Computed values

- low-density amorphous InGaZnO4 (5.53 g/cm³), O atom (neighbours Ga at 1.86 Å (which has 4 O), Zn at 2.03 Å (4 O), In at 2.14 Å (5 O), In at 2.38 Å (5 O); 2.5 Å from the defect) at interstitial H (charge -1; as H on metal; nearest metals In at 1.8 Å, In at 2.0 Å, In at 3.3 Å, Zn at 3.4 Å and Ga at 3.4 Å): HSE06 ΔSCF on r²SCAN geometries (remark: not checked against measurements; a learned potential made the glass; usually not the lowest form at this charge; without the cell's charged background, about 0.2 eV higher per unit of positive charge) core-electron binding energy shift ΔCEBE of O 1s from the O mean in the defect-free film -0.10 eV